Simulation summary

ZrTi$_{5}$NbBi (space group Amm2, orthorhombic) by PET-OMat-S (machine-learned potential) => formation energy from the elements 0.0 eV per atom
Cs$_{2}$U$_{2}$O$_{7}$ (cesium diuranate) (space group C2/m, monoclinic) by HSE06 => calculated width of the largest electronic gap close to E$_{F}$ 3.526 eV, calculated energy separation between the highest filled and lowest empty states 3.526 eV
Y$_{2}$Pd$_{3}$RhGe$_{4}$ (space group P$\bar{4}$m2, tetragonal), $\mathrm{V_{Pd}}^{0}$ center (4-fold site), calculated in a cell of 40 atoms by r²SCAN => density of states within about 0.4 eV of the Fermi energy 0.478 states/eV per atom
MgTi2Pd9 (space group P4/mmm), neutral Pd-on-Mg antisite, 48-atom cell by HSE06 => density of states within about 0.4 eV of the Fermi energy 0.396 states/eV per atom
HfRuSi (space group Pnma, orthorhombic) by PET-OMAD-S (machine-learned potential) (remark: without LO-TO splitting) => highest-frequency Γ mode without LO–TO splitting 402 1/cm
NaCl-type hafnium monocarbide, $\mathrm{Au_{Hf}}$ center, site fraction 1/16 by r²SCAN => a 4.641 Å, average bond length at the dopant site (6 nearest neighbors) 2.384 Å, relative change in volume per atom 0.033 %
TiAl$_{2}$ (space group Pmmn, orthorhombic) by HSEsol => calculated energy gap 0.0 eV
CoCuAl (space group P3m1, trigonal) by EAM (force field) (remark: doubtful: it relaxed to a cell whose proportions differ from the given one's by over 8%) => arithmetic mean of the Voigt and Reuss shear moduli 30.16 GPa, Young's modulus (Voigt–Reuss–Hill average) 80.69 GPa, elastic stiffness c11 133.7 GPa, elastic stiffness c12 60.82 GPa, elastic stiffness c13 49.49 GPa, elastic stiffness c33 159.0 GPa
stannite Cu$_{2}$ZnSiTe$_{4}$ (space group I$\bar{4}$2m, tetragonal), $\mathrm{Sb_{Te}}$ center, site fraction 1/16 by GGA-PBEsol (remark: doubtful) => substitutional energy 0.7 eV
Zr$_{3}$O (space group P6$_{3}$22, hexagonal) by SevenNet-0 (machine-learned potential) => formation energy from the elements -1.4 eV per atom
PdGa5 (space group I4/mcm), neutral N interstitial, 24-atom cell, Pd-rich by r²SCAN (remark: doubtful) => energy of formation 0.6 eV
HfSn$_{3}$S$_{5}$Se$_{3}$ (space group Pm, monoclinic) by r2SCAN+D3(BJ) => mean atomic volume 24 Å^3/atom
ScCrS3 (space group R-3) by HSE06 => a 6.248 Å, unit-cell parameter c 16.89 Å
TaAg$_{3}$Pt$_{5}$ (space group Imm2, orthorhombic) by GGA-PBEsol => density of states within about 0.4 eV of the Fermi energy 0.344 states/eV per atom
Ti$_{5}$C$_{3}$P$_{2}$ (space group R$\bar{3}$m, rhombohedral) by TASK => density of states within about 0.4 eV of the Fermi energy 0.366 states/eV per atom
Mg$_{4}$Pd$_{5}$Cu (space group P4/mmm, tetragonal), $\mathrm{Au_{Pd}}$ center (next to 4 Cu, 4 Mg and 6 Pd), site fraction 1/20 by rev-vdW-DF2 (remark: doubtful: it includes the strain energy of another functional's geometry) => substitutional energy 0.2 eV